Calculations on Y4SeS3 (Pm-3m, no. 221) with r2SCAN meta-GGA yield an optical absorption per unit volume of a small spherical particle in water between 400 and 700 nm of 66 μm²/μm³ and an optical absorption per unit volume of a small spherical particle in water between 700 and 1350 nm of 2.4 μm²/μm³.
Calculations on HfZr2Cu4Si4 (Immm) with r2SCAN meta-GGA yield an optical absorption per unit volume of a small spherical particle in water between 400 and 700 nm of 10 μm²/μm³ and an optical absorption per unit volume of a small spherical particle in water between 700 and 1350 nm of 5.4 μm²/μm³.